Calculated properties

| Compound | System | Functional | Remark | Result |
|---|---|---|---|---|
| non-crystalline SiO2 | reaction Si-O + H2 → Si-H + H-O of one molecule with one Si-O bond, one bond selected for low E_product, r = 1.64 Å, θ(Si–O–Si) = 157°, nearest neighbors of attacked Si: 4 O, of leaving O: 2 Si | rev-vdW-DF2 on r2SCAN+rVV10 geometries | barely checked against measurements; a learned potential made the glass; probably about 0.2 eV too low, to judge by coupled cluster on molecules | ΔE‡ (relative to the separated gas molecule and glass) 2.35 eV; energy barrier relative to the most stable pre-reaction complex at the bond 2.20 eV |
| amorphous Si3N4 with 4.3 NH2 and 4.3 NH per nm² | reaction C11H19O2* + H2 → Hthd + H* at a full inhibitor layer of 2,2,6,6-tetramethyl-3,5-heptanedione (enol) (bound by Hthd + NH2* → C11H19O2* + NH3; 1.7 per nm²), 1.16 nm² cell | r2SCAN+rVV10 | this method missed its lab check on layers' densities and losses; crowded by its periodic images; its edge-sharing tetrahedra may be unusually reactive; one patch of a glass that a learned potential made; the slab has a lower form | saddle-point energy relative to the isolated reactants 1.84 eV; max ΔE‡ from a minimum on the path 1.72 eV |
| bare ruthenium(0001) | reaction [C4H9N]H* + Ru(EtCp)2 → [C4H9N]Ru(EtCp)* + EtCpH (Ru(EtCp)2 = bis(ethylcyclopentadienyl)ruthenium) at a full inhibitor layer of butylamine (bound by BuNH2 → C4H10N* + ½ H2; 2.5 per nm²), lateral cell area: 1.57 nm² | optB88-vdW//r2SCAN+rVV10 | not checked against measurements; an unconfirmed saddle | saddle-point energy relative to the isolated reactants 1.70 eV; activation energy from the adsorbed state 2.73 eV |
| bare molybdenum(110) | reaction Ru(EtCp)2 → Ru(EtCp)* + EtCp* (Ru(EtCp)2 = bis(ethylcyclopentadienyl)ruthenium) at a full inhibitor layer of acetic acid (bound by AcOH → C2H3O* + O* + ½ H2; 3.9 per nm²), lateral cell area: 1.54 nm² | r2SCAN+rVV10 | not checked against measurements; from a constrained structure, not a true saddle; the top may be a constrained point on the way into the layer | saddle-point energy relative to the isolated reactants 1.63 eV; ΔE‡ shift of the TS level by the inhibitor (inhibited − uninhibited, best site on each) 4.12 eV |
| amorphous Al2O3 surface with an OH density of 7.2 nm⁻² | reaction Ta(NMe2)5 → Ta(NMe2)4* + NMe2* (Ta(NMe2)5 = pentakis(dimethylamido)tantalum), lateral cell area: 1.11 nm² | HSE06-D3(BJ)//r2SCAN+rVV10 | r2SCAN+rVV10 missed its lab check on barriers; a higher saddle may lie on the way; a lower path may exist; crowded by its periodic images; one patch of a glass that a learned potential made; other bonds change too; the slab has a lower form | saddle-point energy relative to the isolated reactants 1.40 eV |
| hydroxylated (-111) surface of monoclinic ZrO2, with 4.5 bridging OH groups per nm² | reaction O-H* + HfCl4 → O-HfCl3* + HCl at a full inhibitor layer of aniline (bound by aniline + OH* → C6H6N* + H2O; 2.3 per nm²), lateral cell area: 1.33 nm² | HSE06-D3(BJ)//r2SCAN+rVV10 | not checked against measurements; an unconfirmed saddle | saddle-point energy relative to the isolated reactants -2.01 eV; ΔE‡ shift of the TS level by the inhibitor (inhibited − uninhibited, best site on each) 0.79 eV |
| amorphous HfO2 surface with an OH density of 6.7 nm⁻² | reaction O-H* + Hf(MeCp)2Me2 → O-Hf(MeCp)2Me* + CH4 (Hf(MeCp)2Me2 = dimethylbis(methylcyclopentadienyl)hafnium) at a full inhibitor layer of aniline (bound by aniline + OH* → C6H6N* + H2O; 4.2 per nm²), lateral cell area: 1.19 nm² | r2SCAN+rVV10 | not checked against measurements; from a constrained structure, not a true saddle; one patch of a glass that a learned potential made | saddle-point energy relative to the isolated reactants 4.38 eV; ΔE‡ shift of the TS level by the inhibitor (inhibited − uninhibited, best site on each) 4.90 eV |
| bare tungsten(110) | reaction MoOCl4 → MoOCl3* + Cl* at a full inhibitor layer of bis(dimethylamino)dimethylsilane (bound by SiMe2(NMe2)2 → SiC4H12N* + C2H6N*; 1.3 per nm²), lateral cell area: 1.48 nm² | rev-vdW-DF2//r2SCAN+rVV10 | not checked against measurements; from a constrained structure, not a true saddle | saddle-point energy relative to the isolated reactants -3.95 eV |
| bare Cu(111) | reaction Hf(OiPr)4 → Hf(OiPr)3* + OiPr* (Hf(OiPr)4 = tetraisopropoxohafnium) at a full inhibitor layer of butanethiol (bound by BuSH → C4H9S* + ½ H2; 6.1 per nm²), 1.48 nm² cell | r2SCAN+rVV10 | not checked against measurements; a structure isn't fully relaxed; a surface atom is drawn up, over an unknown barrier; from a constrained structure, not a true saddle; its electronic state is in doubt | saddle-point energy relative to the isolated reactants 3.94 eV; activation energy from the adsorbed state 4.63 eV; ΔE‡ shift of the TS level by the inhibitor (inhibited − uninhibited, best site on each) 5.39 eV |